| Compound | Symmetry | System | Method | Remark | Result |
|---|---|---|---|---|---|
| Y<sub>3</sub>Ni<sub>2</sub>Ge<sub>3</sub> (yttrium nickel germanide) | Cmcm, No. 63 | interstitial He | r²SCAN | in a cell of 32 atoms | binding energy of one added He atom -1.29 eV; volume that one added He atom takes up 2.7 Å³ |
| CuGe<sub>64</sub> (copper germanide) | R-3m, No. 166 | interstitial He | r²SCAN | - | binding energy of one added He atom -0.84 eV; volume that one added He atom takes up 4.5 Å³; change of the cell's net moment with one He atom added 0.00 μB |
| YZr5N4 | C2/m | interstitial He | r²SCAN | - | binding energy of one added He atom -2.44 eV; volume that one added He atom takes up 4.5 Å³; change of the cell's net moment with one He atom added 0.00 μB |
| Ta<sub>3</sub>Ge (tantalum germanide) | I-4, No. 82 | interstitial He | r²SCAN | - | binding energy of one added He atom -3.57 eV; volume that one added He atom takes up 3.7 Å³; change of the cell's net moment with one He atom added 0.00 μB |
| CdZnTe2 | P-4m2 | interstitial He | r2SCAN+rVV10 | - | binding energy of one added He atom -0.36 eV; volume that one added He atom takes up 4.0 Å³; change of the cell's net moment with one He atom added 0.00 μB |